{"compound": "indium antimonide (InSb)", "system": "(110)-oriented film, about 9 Å thick, with As for the outermost Sb", "method": "SCAN", "CBM depth below vacuum [eV]": 4.23}
{"compound": "indium iodide (InI)", "space_group": "Cmcm", "system": "(001) facet, 11.7 Å film", "method": "DFT-PBEsol", "CBM depth below vacuum [eV]": 3.69}